molybdenum digermanide [Pnma, No. 62], (101) face
functional: r2SCAN+rVV10
surface formation energy: 2.12 J/m²

Sn4SbTe3 [R-3m], (01-15) surface
functional: r2SCAN+rVV10
surface formation energy: 0.43 J/m²

radium gallium nitride (Ra₃Ga₃N₅) [C2/c, No. 15], (001) face
functional: r²SCAN
remark: may be polar
surface formation energy: 0.85 J/m²

Mn2AlCr3S8 [R-3m], (01-12) surface
functional: r²SCAN
remark: may be polar
surface formation energy: 0.86 J/m²

Y3GaN2 [P63/mmc], (10-10) surface
functional: r²SCAN
surface formation energy: 1.07 J/m²

Ag₂AsSe₃ [Imm2, No. 44], (011) face
functional: r²SCAN
surface formation energy: 0.20 J/m²

zinc manganese chloride (ZnMnCl₄) [P2₁/c, No. 14], (010) face
functional: r2SCAN+U+rVV10
surface formation energy: 0.20 J/m²

intermetallic Mg₅Zn₆ [Cmmm, No. 65], (010) face
functional: r²SCAN
surface formation energy: 0.88 J/m²

intermetallic SrGa₂Al₂ [I4/mmm, No. 139], (110) face
functional: r²SCAN
surface formation energy: 0.90 J/m²

potassium sodium gallium oxide (KNa₂GaO₃) [Pnma, No. 62], (100) face
functional: r²SCAN
surface formation energy: 0.78 J/m²

Zr3In [P63/mmc], (0001) surface
functional: r²SCAN
surface formation energy: 1.66 J/m²

scandium tin oxide (ScSnO₂) [R-3m, No. 166], (01-12) face
functional: r²SCAN
surface formation energy: 0.81 J/m²

ordered Hg₀.₅Zn₀.₅Te [I-42d, No. 122], (100) face
functional: r2SCAN+rVV10
surface formation energy: 0.39 J/m²

intermetallic TiW₃ [Fm-3m, No. 225], (221) face
functional: r²SCAN
surface formation energy: 3.29 J/m²

intermetallic NaHgIn₄ [Cmmm, No. 65], (010) face
functional: r²SCAN
surface formation energy: 0.33 J/m²

niobium platinum telluride (Nb₂PtTe₆) [C2/m, No. 12], (40-3) face
functional: r2SCAN+rVV10
surface formation energy: 0.29 J/m²

intermetallic ZrCd [P4/nmm, No. 129], (001) face
functional: r²SCAN
surface formation energy: 0.94 J/m²

Ca4Al2Si2O11 [Cc], (11-1) surface
functional: r²SCAN
surface formation energy: 1.30 J/m²

strontium niobium oxide (Sr₂NbO₄) [I4/mmm, No. 139], (001) face
functional: PBEsol
surface formation energy: 0.83 J/m²

beta-manganous sulfide, (110) face
functional: r2SCAN+rVV10
surface formation energy: 0.78 J/m²

chalcopyrite copper indium disulfide [I-42d, No. 122], (111) face
functional: r2SCAN+rVV10
remark: may be polar
surface formation energy: 0.77 J/m²

rock-salt LiCl [Fm-3m], (210) surface
functional: r²SCAN
surface formation energy: 0.30 J/m²

lithium copper fluoride (Li₃CuF₆) [R-3, No. 148], (21-34) face
functional: r²SCAN
surface formation energy: 0.64 J/m²

ZnCuAgGeTe₄ [I-4, No. 82], (102) face
functional: r²SCAN
surface formation energy: 0.33 J/m²